Simulation summary

diamond cubic Si in Fd-3m, interstitial Ru, charge 0, spin 1, about Td symmetry, nucleus: Ru with 10 Si at 2.43 to 2.74 Å, part of the defect and with the most spin by PBEsol on HSE06 geometries (remark: transition-metal guests' couplings missed their lab check; the orbital term is left out, and may be large) → isotropic hyperfine coupling constant a_iso for ruthenium-101 22.1 MHz, ¹⁰¹Ru anisotropic hyperfine constant b (A∥ = a + 2b) 0.00 MHz
monoclinic HfO2 in P21/c, interstitial Ru, charge +3, spin 1/2, about Ci symmetry, nucleus: Ru with 6 O at 1.98 to 2.18 Å and 2 Hf at 2.58 Å, part of the defect and with the most spin by HSE06 (remark: transition-metal guests' couplings missed their lab check; the orbital term is left out, and may be large) → isotropic hyperfine coupling constant a_iso for ruthenium-101 83.0 MHz, ¹⁰¹Ru anisotropic hyperfine constant b (A∥ = a + 2b) 35.5 MHz